Calculated properties

## Li<sub>2</sub>GeSe<sub>2</sub>S (Cc, #9)
r²SCAN results
remark: doubtful: it includes the strain energy of another functional's geometry
energy relative to the composition-weighted average of Li<sub>2</sub>GeS<sub>3</sub> and Li<sub>2</sub>GeSe<sub>3</sub> in their Cc forms: 19.92 meV/atom